DFT results

Calculations on monoclinic Ba1 Ca3 O6 Sr2 [C2] with r2SCAN+rVV10 yield a mean atomic volume of 18.8 Å³ per atom.
With LDA, we obtain for rhombohedral Cu2 I6 Te1 [R-3] a mean atomic volume of 32.6 Å³ per atom.